## EuAl3B4O12 (R32), F substituting for O (site 2 of 3), 1 in 24
DFT-HSE06 results
net spin moment of the cell: 13 μB

## Hf5RhSb2 (I4/mcm)
r²SCAN+D3(BJ) results
density of states within about 0.4 eV of the Fermi level: 0.892 states/eV per atom

## Eu$_{2}$H$_{3}$Br (P-3m1)
DFT-PBEsol results
lattice constant a: 3.966 Å
lattice constant c: 6.886 Å

## Fe$_{3}$Co$_{2}$Pd (P4/mmm), (110) face, 7.7 Å thick film
DFT-HSE06 results
density of states within about 0.2 eV of the Fermi level: 0.157 states/eV per atom
spin polarisation near the Fermi level: 8.99 %
largest spin moment on one atom: 3.418 μB

## LaInF$_{6}$ (Fm-3m), neutral La$_{In}$, supercell size: 32 atoms
DFT-HSE06 results
calculated widest gap near the Fermi level: 8.129 eV
calculated gap between filled and empty levels: 8.129 eV

## BaMgAg (I4/mmm), (100) face, 9.4 Å thick film
DFT-r2SCAN results
work function: 2.63 eV

## Cd$_{3}$MnS$_{2}$Se$_{2}$ (C2/m)
PET-OMat-S (machine-learned potential) results
volume: 21.4 Å³/atom

## Ga$_{6}$NP$_{2}$As$_{3}$ (C2), neutral Ga$_{As}$ (site 1 of 3), 36-atom cell, chemical potentials of the pure elements
MACE-MPA-0 (machine-learned potential) results
defect formation energy: 1.38 eV

## Ga$_{7}$P$_{3}$As$_{4}$ (Imm2), neutral Va$_{As}$ (site 4 of 4), 28-atom cell, chemical potentials of the pure elements
DFT-HSE06 results
remark: doubtful: it includes the strain energy of another functional's geometry
defect formation energy: 3.45 eV

## NaCdSbS$_{3}$ (C2/c), neutral Va$_{S}$ (4-fold site), supercell size: 24 atoms
r²SCAN+SOC results
calculated widest gap near the Fermi level: 1.228 eV
calculated gap between filled and empty levels: 1.228 eV

## ScIn$_{2}$N$_{3}$ (P3m1)
DFT-HSE06 results
calculated widest gap near the Fermi level: 1.664 eV
calculated gap between filled and empty levels: 1.664 eV

## Pb3O4 (Pbam), Bi substituting for Pb (site 1 of 2), 1 in 12
DFT-r2SCAN results
substitution energy: 0.32 eV

## Ca$_{2}$WO$_{5}$ (C2), Cd$_{Ca}$, sublattice concentration 1/8
DFT-r2SCAN results
substitution energy: 4.55 eV

## SrLa7 (Immm), (100) surface, 5.5 Å film
DFT-PBEsol results
surface energy: 0.84 J/m2

## Ag2HgSnSSe3 (Cm), Ga at the Hg position (Ga_Hg), 1 out of 4
DFT-r2SCAN results
calculated gap between filled and empty levels: 0.000 eV

## damiaoite (PtIn$_{2}$)
LDA (VWN) results
density of states within about 0.4 eV of the Fermi level: 0.392 states/eV per atom

## Fe14CoNi (I4/mmm)
vdW-DF2 results
volume: 12.3 Å³/atom

## AgCuNiSn (Ama2), (010) face, 4.5 Å thick film
DFT-HSE06 results
work function: 4.52 eV

## Mn$_{2}$Ni$_{4}$Zn$_{3}$ (C2/m)
DFT-HSE06 results
net moment: 1.06 μB/atom

## Ti4AlCN2 (P63/mmc), Pb substituting for Al, 25% Pb
DFT-HSE06 results
density of states within about 0.4 eV of the Fermi level: 0.287 states/eV per atom

## FeCo$_{2}$Al$_{3}$ (P4/mmm), (101) face, 5.4 Å thick film
DFT-PBEsol results
surface energy: 2.78 J/m2

## Au2Bi3 (P63/mmc), (0001) surface, 20.0 Å film
rev-vdW-DF2 results
density of states within about 0.2 eV of the Fermi level: 0.525 states/eV per atom

## Li3Lu3SeS5 (Cm)
DFT-PBEsol results
longitudinal speed of sound in a polycrystal: 4.197 km/s
transverse speed of sound in a polycrystal: 2.483 km/s
elastic Debye temperature: 306.1 K

## Y$_{2}$Ni$_{2}$Sn, thin film exposing the (010) face, around 11 angstroms thick, outermost nickel swapped out for gold
HISS results
density of states within about 0.2 eV of the Fermi level: 0.425 states/eV per atom